Computed values

With PBE0@PBE, we obtain for a sheet of ordered Mg0.5Zn0.5Cl2 (#12) (layer number N = 1) an EA of 2.49 eV.
Calculations on a (11-20)-oriented surface of NaSnN (sodium tin nitride) (#186) (10.0 Å slab) with DFT-PBEsol yield an EA of 2.76 eV.
With DFT (LDA), we obtain for a (11-20)-oriented surface of ordered In0.5Al0.5N (#156) (4.9 Å slab) an EA of 4.68 eV.
Calculations on the (100) surface of MgHg4S5 (I-4m2) (6.2 Å film) with DFT-PBEsol yield an EA of 4.60 eV.
With revPBE, we obtain for a (11-20)-oriented surface of BaCd2SbBi (#156) (4.9 Å slab) an EA of 2.51 eV.
Calculations on a sheet of W3Se5S with optB88-vdW (remark: doubtful) yield an EA of 3.78 eV.
Calculations on a sheet of NiO8ICl (#146) (2-layer stack) with DFT (LDA) (remark: doubtful) yield an EA of 7.11 eV.
With DFT (LDA), we obtain for the (100) surface of MgGeO3 (C2/m) (5.3 Å film) an EA of 4.97 eV.
With DFT-PBEsol, we obtain for a (100) film of hafnium oxide (roughly 8 angstroms thick) an EA of 3.17 eV.
With HSE06@PBE, we obtain for a (110) film of boron nitride (roughly 8 angstroms thick) an EA of 3.60 eV.
With DFT-PBEsol, we obtain for a (11-20)-oriented surface of CGeSi6 (#156) (3.7 Å slab) an EA of 4.31 eV.
Measurements on the (110) surface of InSb (F-43m) find an electron affinity of 4.59 eV (single crystal, (110) face, photoelectric threshold minus gap). Calculations on a (110)-oriented surface of indium antimonide (18.2 Å slab) with DFT (r2SCAN) yield an EA of 4.08 eV.
Calculations on a (010)-oriented surface of ordered In0.2Ga0.8P0.2Sb0.8 (#8) (4.3 Å slab) with PBEsol+D3(BJ) yield an EA of 3.67 eV.
Calculations on a (0001) film of silicon nitride (roughly 7 angstroms thick) with DFT (LDA) yield an EA of 4.15 eV.
With DFT (LDA), we obtain for a sheet of SnSSe (#156) (2-layer stack) an EA of 5.80 eV.
Calculations on a (001)-oriented surface of zinc metastannate (#12) (22.9 Å slab) with DFT (r2SCAN) yield an EA of 6.01 eV.
With PBE+D3(BJ), we obtain for a sheet of indium monosulfide (#160) (layer number N = 1) an EA of 4.56 eV.
With DFT-PBE, we obtain for a (110)-oriented surface of thortveitite-type cadmium pyroarsenate (5.6 Å slab) an EA of 5.50 eV.
With WC, we obtain for a (101)-oriented surface of tetragonal platinum(II) sulfide (9.0 Å slab) an EA of 5.16 eV.
Calculations on a (010)-oriented surface of ordered In0.2Ga0.8P0.6As0.4 (#8) (7.9 Å slab) with HSE06@PBE yield an EA of 3.76 eV.
Measurements on TiO2 (rutile, P42/mnm) find an electron affinity of 3.9 eV (approximate). With DFT-PBE, we obtain for a (010)-oriented surface of titanium dioxide (#62) (7.5 Å slab) an EA of 4.46 eV.
Calculations on a (11-20)-oriented surface of ordered Ga0.5Al0.5N (#156) (9.5 Å slab) with DFT (LDA) yield an EA of 3.91 eV.
With DFT-PBE, we obtain for a (11-20)-oriented surface of In2GaSb3 (indium gallium antimonide) (#156) (4.5 Å slab) an EA of 3.53 eV.
Calculations on a (11-20)-oriented surface of ordered Cd0.25Zn0.75S0.5Se0.5 (#156) (6.0 Å slab) with revPBE yield an EA of 3.66 eV.